LDA on r2SCAN+rVV10 geometries predicts that a t-HfO2 (110) slab in vacuum (P42/nmc, 6 cation layers) (hkl relative to a 3.6 Å × 3.6 Å × 5.2 Å cell, unpassivated, symmetry enforced) (remark: not checked against measurements; keeps its phase only while its symmetry is held) has a surface energy per unit area (mean of both faces) of 2.25 J m-2, an energy with respect to the bulk monoclinic (P21/c) phase of 724.1 meV per cation and a magnitude of the vacuum potential step across the slab of 0.00 eV.
DFT-PBEsol gives the 1/2⟨110⟩ dislocation with its line perpendicular to the Burgers vector in Ir in Fm-3m (1/2⟨110⟩(111) slip system, dislocation line along ⟨112⟩, dipole array with a core–core distance of 24 Å) (remark: not checked against measurements) a (ΔV/V_bulk)_min of the atomic Voronoi cells at the core of -3.4 %, a max. ΔV/V_bulk of the atomic Voronoi cells at the core of 8.4 % and a w_edge (25–75% of the edge slip) of 9.5 Å.
HSE06 on r2SCAN geometries gives the As vacancy at the As-core 30° Shockley partial in GaAs in F-43m (Burgers vector 1/6⟨112⟩, line along ⟨110⟩, glide plane (111), core structure: glide set, with its core atoms paired along the line, one defect per 16.0 Å of line) (remark: the same calculation in r2SCAN missed its lab check in Si; includes the potential of a charged line, which depends on the cell) a dislocation binding energy with the Fermi level at the middle of the band gap, positive if attractive, defect charge +1 in the bulk and -1 at the dislocation core of 1.75 eV, a segregation energy to the dislocation for charge state +1, sign chosen so that positive means attraction of 1.14 eV and a segregation energy to the dislocation for charge state -1, sign chosen so that positive means attraction of 1.98 eV.
HSE06 on r2SCAN geometries gives a Zn atom (bonded to 4 O; 3.51 Å from the defect) at interstitial H (charge -1; as H on metal; nearest metals Ga at 1.6 Å, Ga at 3.3 Å, Zn at 3.5 Å, Zn at 3.5 Å and Ga at 3.6 Å) in amorphous InGaZnO4 of low density (4.75 g/cm³) (remark: such values missed their lab check; a learned potential made the glass; usually not the lowest form at this charge; includes a lasting rearrangement of the glass) a ⁶⁷Zn quadrupole coupling constant (C_Q) of 18.3 MHz.
harmonic transition-state theory on r2SCAN+rVV10//rev-vdW-DF2 predicts that the decomposition of surface-bound SiHBr to surface-bound SiH and bromine adatom on Mo(111) (remark: the same calculation in rev-vdW-DF2 missed its lab check on barriers; no saddle, as the path falls straight to the products; a reactant or product has no intact minimum; further bonds break past the saddle) has a log10 of the reverse reaction rate per site in s⁻¹ at unit coverages and 300 °C of -10.4.
rev-vdW-DF2 gives solid W(iPr-amd)(C5Me5)(CO)2 (molecular crystal, P212121, Z = 4 (primitive cell)) a density ρ of 1.736 g/cm^3, a shortest unit-cell edge of 9.092 Å, a second-shortest cell length of 13.948 Å and a longest unit-cell edge of 15.579 Å.
DFT-PBEsol predicts that L12 Rh3Ti (remark: not checked against measurements) has a Fermi surface area (both spin channels included) of 44.5 Å⁻², a v_F (Fermi-surface average) of 5.33 ×10⁵ m/s and a N(E_F) of 0.857 states/(eV atom).
DFT-r2SCAN predicts that an O atom (bonded to 1 Ga and 3 Zn; 3.92 Å from the defect) at interstitial H (charge -1; as H on metal; nearest metals Zn at 1.7 Å, Zn at 1.7 Å, Zn at 2.8 Å, Ga at 2.8 Å and Zn at 3.1 Å) in amorphous oxide of Ga and Zn in the atomic ratio 1:2 (remark: such values missed their lab check; a learned potential made the glass; usually not the lowest form at this charge; the sign means little, as η is near 1) has a ¹⁷O QCC (C_Q) of -2.41 MHz and an asymmetry parameter η of the electric field gradient tensor of 0.95.
DFT-r2SCAN predicts that C14 Os2Hf (DFT-r2SCAN optimised crystal structure) has a (ρ₀λ)_a, constant mean free path of 20.5 ×10⁻¹⁶ Ω m², a product of bulk resistivity and electron mean free path for current along c, with constant mean free path of 11.1 ×10⁻¹⁶ Ω m² and a ρ·λ (constant-MFP model, with ρ taken as 3/Tr σ) of 16.0 ×10⁻¹⁶ Ω m².
transition-state theory on optB88-vdW//r2SCAN+rVV10 predicts that MoCl5 adsorbed on a full inhibitor layer of tris(dimethylamino)(methyl)silane (bound by SiMe(NMe2)3 → SiC5H15N2* + C2H6N*; 1.3 per nm²), less one molecule per cell, on bare W(110) slab (1.48 nm² slab cell, gas phase at 10 Pa) (remark: not checked against measurements; with estimated vibrations) has a lg θ_eq for molecular adsorption at 400 °C, with no reactions considered of 0.0.
harmonic transition-state theory on optB88-vdW//rev-vdW-DF2 gives the reaction Ta(N(CH3)2)3(NH)* → Ta(N(CH3)2)2(NH)* + N(CH3)2* on N-terminated ε-TaN(10-11) (remark: the same calculation in rev-vdW-DF2 missed its lab check on barriers; no saddle was found on the path) a log10(k_1/s⁻¹), forward step, T = 200 °C of 9.3, a log10(k_1/s⁻¹), forward step, T = 300 °C of 10.2, a log10(k_1/s⁻¹), forward step, T = 400 °C of 10.8 and a log10 of the reverse reaction rate per site in s⁻¹ at unit coverages and 300 °C of 0.6.
harmonic transition-state theory on r2SCAN+rVV10//rev-vdW-DF2 gives the reaction (CH3)2NNH2* → N(CH3)2* + NH2* on Ru(0001) precovered with 1.9 (EtCp) per nm² (1.59 nm² cell) (remark: the same calculation in rev-vdW-DF2 missed its lab check on clean surfaces' barriers; any barrier to entering the layer is left out; may be too fast, as any rise to the separated fragments isn't counted) a decadic logarithm of the reactive sticking coefficient at 300 °C in the absence of blocking by the layer of 0.0.
HSE06//r2SCAN+rVV10 gives the reaction N(surface) + 3 HF(g) → 3 F(surface) + NH3(g) on initially clean (10-10) surface of AlN after 4.3 N per nm² have each been replaced by 3 F (cell area 0.93 nm²) (remark: not checked against measurements; a rebuilt layer, which a real surface needn't reach) a mean reaction energy between zero coverage and this coverage of -5.26 eV and an average reaction energy from 3.2 per nm² to this coverage of -3.87 eV.
RPBE on rescaled rev-vdW-DF2 geometries gives hydrogen outdiffusion at the platinum (111) surface (initial state: most stable site 2.15–4.3 Å deep, final state: most stable subsurface site down to 2.15 Å, moving atom: the most weakly adsorbed of 7 H per cell (14.8 nm⁻²), others remain adsorbed) (remark: not checked against measurements) an overall energy barrier without zero-point correction of 0.07 eV.
DFT-r2SCAN gives polar orthorhombic (Pca21) Hf0.5Zr0.5O2 with Ce on 6.25% of the cation sites ((001) film at +1% biaxial strain, one quasi-random Hf15Zr15Ce2O64 cell, single domain, axis 1 the long one and 3 along the polarization as counted from fluorite) (remark: not checked against measurements) a 33 component of the piezoelectric stress tensor e of -1.78 C/m², a 31 component of the piezoelectric stress tensor e of -2.53 C/m², a 32 component of the piezoelectric stress tensor e of -1.83 C/m², a 15 component of the piezoelectric stress tensor e of -0.42 C/m² and a 24 component of the piezoelectric stress tensor e of 0.58 C/m².
r2SCAN ΔSCF on r2SCAN+rVV10 geometries predicts that a Hf atom (in C6H16HfN2; bonded to 2 N, and to 3 N of the surface) of the adsorbed product of the step N-H* + N-Hf(NEtMe)3* → (N)2Hf(NEtMe)2* + HNEtMe (earlier: Hf(NEtMe)4 binds at N-H and loses NEtMe as HNEtMe) on β-Si3N4(0001) termination carrying 6.0 NH2 + 6.0 NH per nm² (surface coverage 0.67 nm⁻²) (remark: not checked against measurements; the product may have lower forms; less sure for a transition metal in a compound) has a Hf 4f7/2 BE shift (ref. Hf bound to 4 N in gaseous TEMAH) of -0.90 eV, an initial-state part of the Hf 4f7/2 shift (relative to Hf bonded to 4 N in gaseous Hf(NEtMe)4) of -0.07 eV and a final-state (screening) part of the Hf 4f7/2 shift (relative to Hf bonded to 4 N in gaseous Hf(NEtMe)4) of -0.83 eV.
ωB97M-V//r2SCAN+rVV10 with a CCSD(T) cluster correction predicts that the etch step (*O)Si(CH3)3 + HCl(g) + H2O(g) → (*O)SiCl(CH3)2 + CH4(g) + H2O(g) (HCl replacing CH3, with H2O as the proton's relay) on silylated alpha-cristobalite SiO2 (101) surface, 2.4 O-SiMe3 and 2.4 OH per square nanometer (cell area 1.63 nm²) (remark: not checked against measurements) has a total adsorption energy of both molecules before reaction, negative if bound of -1.10 eV, an energy of the separated products relative to the separated reactants of -1.23 eV, a reaction energy from the separated reactants to the adsorbed products, before desorption of -1.74 eV and an energy change on desorption of both gaseous products of 0.51 eV.
scalar-relativistic MP2 gives an isolated pair of neutral Sc and Br atoms (lowest electronic state found, relative to the separate atoms) (remark: not checked against measurements) an interatomic potential at 2.2 Å of -3.889 eV.
rev-vdW-DF2 on r2SCAN+rVV10 geometries gives single Ti atom on freestanding pristine monolayer PtS2 in the 1T phase (remark: the same calculation in r2SCAN+rVV10 missed its lab check; may not be converged) a transition-state energy relative to the isolated atom, for passage through the sheet of -4.21 eV.
DFT-HSE06 gives substitutional Sb on the N site in wurtzite GaN (charge +1, spin 1/2, about C1 symmetry, nucleus: Ga with 4 N at 1.92 to 1.96 Å, 5.01 Å from the atom with the most spin) (remark: the isotropic part lacks core polarization) a smallest-magnitude principal value of the ⁶⁹Ga hyperfine tensor of 6.99 MHz, a middle principal value of A(⁶⁹Ga) by magnitude of 8.26 MHz and a largest-magnitude principal value of the ⁶⁹Ga hyperfine tensor of 19.9 MHz.
r2SCAN+rVV10 predicts that the band of the scissor of SiH2 bonded to Ge and Si (one mode per cell) at the reacting site before the step SiH2* → SiH* + H* (bridging neighbouring atoms of two dimers in one row (Si and Ge)) on otherwise clean Si(001)-(2×1) surface (simulation cell of 2.4 nm²) has a harmonic normal-mode frequency of 907 1/cm and a harmonic band position after H → D exchange of 657 1/cm.
DFT-PBEsol gives the 180° domain wall on (10-10) in wurtzite BN (the zigzag inversion boundary IDB*, at +4% biaxial strain across the polar axis) (remark: not checked against measurements; the path didn't fully converge) a ΔE‡ for a one-step displacement of the whole domain wall, per wall area of 1494.2 mJ/m².
transition-state theory on HSE06-D3(BJ)//r2SCAN+rVV10 predicts that the reaction NH3(g) → NH2* + H* (dissociative adsorption; NH2 goes to the Si atom and H to the C atom) at an atom of a step's edge and a top atom bonded to it (bare Si and bare C) on otherwise H-terminated 4H-SiC(000-1) with bilayer steps (surface supercell of 2.62 nm²) (remark: r2SCAN+rVV10 missed its lab check on barriers) has a lg(r/s⁻¹) per free surface site, gas → TS, 1 Torr, 1600 °C of 4.8, a log10 of the surface reaction rate constant in s⁻¹, starting from the adsorbed state, at 1100 °C of 11.3, a log10 of the surface reaction rate constant in s⁻¹, starting from the adsorbed state, at 1350 °C of 11.6 and a log10 of the surface reaction rate constant in s⁻¹, starting from the adsorbed state, at 1600 °C of 11.8.
LAK on r2SCAN geometries gives an O atom (bonded to 4 In; 3.45 Å from the defect) at an O vacancy (charge +2; the missing O was bonded to 4 In; nearest metals In at 2.1 Å, In at 2.3 Å, In at 2.7 Å, In at 2.9 Å and In at 3.2 Å) in amorphous In-Ga-Zn oxide (In:Ga:Zn = 10:1:1) (remark: such values missed their lab check; a learned potential made the glass) a ¹⁷O QCC (C_Q) of -2.36 MHz.